Relaxed structures from a DFT study of 4H-SiC (P63mc) with Be on 1.56% of the C sites (7.6×10²⁰ cm⁻³); periodic array of neutral dopants, site beside 4 Si (quasi-cubic), at the undoped r2SCAN lattice

They can include metastable forms, forms that only their symmetry keeps from distorting, and reference structures, such as a clean host or a free molecule. Many lattices were held, and may come from another functional.

A doped cell (1 Be, 63 C and 64 Si atoms, net moment 2 μB), relaxed in r2SCAN on the undoped crystal's lattice:
128
Lattice="0 0 10.0772 12.3113 0 0 -6.1556 10.6619 0" pbc="T T T"
Si 6.156 0.001 0
Si 4.616 2.665 0.003
Si 7.695 2.665 0.003
Si 3.079 5.33 0
Si 6.156 5.332 0.003
Si 9.232 5.33 0
Be 0 0 1.822
C 3.103 0.005 1.888
C 6.156 0.003 1.887
C 9.208 0.005 1.888
C 1.556 2.685 1.888
C 4.617 2.666 1.892
C 7.694 2.666 1.892
C 10.756 2.685 1.888
C 0 5.332 1.888
C 3.08 5.33 1.887
C 6.156 5.33 1.892
C 9.231 5.33 1.887
C -1.538 7.996 1.888
C 1.538 7.996 1.888
C 4.608 7.972 1.888
C 7.703 7.972 1.888
Si 3.081 1.779 2.528
Si 6.156 1.779 2.522
Si 9.231 1.779 2.528
Si 4.618 4.442 2.522
Si 7.693 4.442 2.522
Si -1.545 4.457 2.521
Si 1.545 4.457 2.521
Si -3.068 7.095 2.521
Si 0 7.108 2.52
Si 3.068 7.095 2.521
Si 6.156 7.105 2.528
Si -1.523 9.771 2.521
Si 1.523 9.771 2.521
Si 0 1.906 2.603
Si -4.505 9.709 2.603
Si 4.505 9.709 2.603
C 3.077 1.776 4.421
C 6.156 1.777 4.417
C 9.235 1.776 4.421
C -1.541 4.449 4.412
C 1.541 4.449 4.412
C 4.617 4.443 4.417
C 7.695 4.443 4.417
C -3.073 7.103 4.412
C 0 7.108 4.414
C 3.073 7.103 4.412
C 6.156 7.109 4.421
C -1.532 9.772 4.412
C 1.532 9.772 4.412
C 0 1.813 4.465
C -4.586 9.756 4.465
C 4.586 9.756 4.465
Si 0 0 5.021
Si 6.156 0.001 5.042
Si 4.618 2.666 5.043
Si 7.694 2.666 5.043
Si -3.078 5.331 5.042
Si 0 5.333 5.04
Si 3.078 5.331 5.042
Si 6.156 5.33 5.043
Si -1.537 7.996 5.04
Si 1.537 7.996 5.04
Si 3.097 0 5.054
Si 9.214 0 5.054
Si -1.549 2.682 5.054
Si 1.549 2.682 5.054
Si -4.607 7.98 5.054
Si 4.607 7.98 5.054
C 0 0 6.907
C 6.156 0.001 6.93
C -1.545 2.68 6.924
C 1.545 2.68 6.924
C 4.618 2.666 6.93
C 7.693 2.666 6.93
C -3.078 5.331 6.93
C 0 5.332 6.928
C 3.078 5.331 6.93
C 6.156 5.33 6.93
C -4.608 7.984 6.924
C -1.538 7.996 6.928
C 1.538 7.996 6.928
C 4.608 7.984 6.924
C -3.063 10.66 6.924
C 3.063 10.66 6.924
Si 1.554 0.897 7.524
Si 10.758 0.897 7.524
Si 6.156 8.868 7.524
Si 4.62 0.89 7.565
Si 7.692 0.89 7.565
Si 0 3.555 7.557
Si 3.081 3.556 7.565
Si 6.156 3.554 7.563
Si 9.231 3.556 7.565
Si -1.539 6.219 7.559
Si 1.539 6.219 7.559
Si 4.617 6.216 7.565
Si 7.695 6.216 7.565
Si -3.077 8.885 7.557
Si 0 8.885 7.559
Si 3.077 8.885 7.557
C 1.571 0.907 9.386
C 10.741 0.907 9.386
C 6.156 8.848 9.386
C 4.619 0.888 9.458
C 7.693 0.888 9.458
C 0 3.553 9.453
C 3.079 3.556 9.458
C 6.156 3.554 9.458
C 9.233 3.556 9.458
C -1.539 6.219 9.454
C 1.539 6.219 9.454
C 4.616 6.218 9.458
C 7.696 6.218 9.458
C -3.079 8.885 9.453
C 0 8.885 9.454
C 3.079 8.885 9.453
Si 0 0 9.921
Si 3.07 0.003 10.068
Si 9.242 0.003 10.068
Si 1.537 2.657 10.068
Si 10.774 2.657 10.068
Si 0 5.33 10.076
Si -1.54 7.997 10.076
Si 1.54 7.997 10.076
Si 4.623 8.002 10.068
Si 7.688 8.002 10.068

A doped cell (1 Be, 63 C and 64 Si atoms, net moment 2 μB), relaxed in r2SCAN on the undoped crystal's lattice:
128
Lattice="0 0 10.0772 12.3113 0 0 -6.1556 10.6619 0" pbc="T T T"
Si 3.082 0.003 0.004
Si 6.151 0.003 0.004
Si -1.539 2.664 0.003
Si 1.543 2.668 0.004
Si 4.617 2.665 0.001
Si 7.69 2.668 0.004
Si -3.078 5.331 0.002
Si 0.001 5.331 0.002
Si 3.078 5.326 0.004
Si 6.156 5.326 0.004
Si -4.618 7.997 0.003
Si -1.539 7.997 0.002
Si 1.54 7.997 0.003
C 0.035 0.02 1.819
C 9.199 0.02 1.819
C 4.617 7.956 1.819
C 3.081 0 1.891
C 6.153 0 1.891
C 1.54 2.668 1.891
C 4.617 2.665 1.889
C 7.693 2.668 1.891
C 10.772 2.662 1.894
C -3.077 5.331 1.89
C 0 5.331 1.89
C 3.076 5.328 1.891
C 6.157 5.328 1.891
C -1.539 7.996 1.89
C 1.542 7.998 1.894
C 7.692 7.998 1.894
Si 4.617 9.773 2.352
Si 0.003 1.766 2.51
Si 3.078 1.777 2.519
Si 6.155 1.777 2.519
Si 9.23 1.766 2.51
Si -1.539 4.44 2.521
Si 1.539 4.442 2.52
Si 4.617 4.442 2.519
Si 7.695 4.442 2.52
Si -3.08 7.109 2.521
Si 0.002 7.109 2.521
Si 3.089 7.11 2.51
Si 6.145 7.11 2.51
Si -4.624 9.782 2.51
Si -1.539 9.773 2.52
Si 1.547 9.782 2.51
Be 4.617 9.773 4.343
C 0.012 1.797 4.413
C 3.08 1.778 4.415
C 6.153 1.778 4.415
C 9.221 1.797 4.413
C -1.539 4.443 4.416
C 1.536 4.444 4.413
C 4.617 4.439 4.415
C 7.697 4.444 4.413
C -3.077 7.108 4.416
C 0 7.108 4.416
C 3.067 7.087 4.413
C 6.167 7.087 4.413
C -4.593 9.774 4.413
C -1.539 9.77 4.413
C 1.515 9.774 4.413
Si 3.094 0.004 5.041
Si 6.14 0.004 5.041
Si -1.539 2.666 5.038
Si 1.55 2.677 5.041
Si 4.617 2.665 5.041
Si 7.684 2.677 5.041
Si -3.076 5.332 5.04
Si -0.001 5.332 5.04
Si 3.073 5.315 5.041
Si 6.16 5.315 5.041
Si -4.616 7.996 5.038
Si -1.539 7.995 5.04
Si 1.538 7.996 5.038
Si 0.111 0.064 5.13
Si 9.122 0.064 5.13
Si 4.617 7.868 5.13
C 3.083 0 6.927
C 6.151 0 6.927
C -1.539 2.666 6.925
C 1.542 2.67 6.927
C 4.617 2.665 6.93
C 7.692 2.67 6.927
C -3.078 5.331 6.929
C 0 5.331 6.929
C 3.075 5.327 6.927
C 6.158 5.327 6.927
C -4.616 7.996 6.925
C -1.539 7.996 6.929
C 1.538 7.996 6.925
C 0.027 0.015 6.986
C 9.207 0.015 6.986
C 4.617 7.966 6.986
Si 1.564 0.903 7.579
Si 4.617 0.889 7.562
Si 7.669 0.903 7.579
Si 10.772 0.898 7.568
Si 0 3.555 7.56
Si 3.078 3.554 7.562
Si 6.155 3.554 7.562
Si 9.233 3.555 7.56
Si -1.539 6.219 7.56
Si 1.539 6.219 7.56
Si 4.617 6.19 7.579
Si 7.695 6.219 7.56
Si -3.077 8.885 7.56
Si -0.001 8.885 7.56
Si 3.07 8.88 7.568
Si 6.164 8.88 7.568
C 1.562 0.902 9.449
C 7.671 0.902 9.449
C 10.772 0.894 9.448
C 4.617 6.193 9.449
C 3.073 8.882 9.448
C 6.16 8.882 9.448
C 4.617 0.889 9.454
C 0.001 3.553 9.455
C 3.078 3.554 9.454
C 6.155 3.554 9.454
C 9.233 3.553 9.455
C -1.539 6.219 9.455
C 1.54 6.219 9.455
C 7.693 6.219 9.455
C -3.078 8.886 9.455
C 0 8.886 9.455
Si 0.018 0.01 10.044
Si 9.215 0.01 10.044
Si 4.617 7.975 10.044
